[ωB97X-D3(BJ)] gaseous Ru(allyl)Cl(CO)3⁺, doublet, cation of: (allyl)tricarbonylchlororuthenium: largest ∠C–Ru–Cl = 105 °, smallest C-Ru-allyl angle = 93 degrees, largest C-Ru-allyl angle = 116 degrees, Cl-Ru-allyl angle = 140 degrees